First-principles data

formula	space group	method	electron density-of-states effective mass [m_e]	CB effective density of states at 300 K [cm⁻³]	energy separation to the next conduction band [eV]	mh* [m_e]	valence-band density-of-states effective mass [m_e]	valence-band effective DOS at 300 K [cm⁻³]
Rb₂Au(HF₂)F₄	I4/mmm, No. 139	r²SCAN	12	9.8e+20	3.37	1.3	13	1.1e+21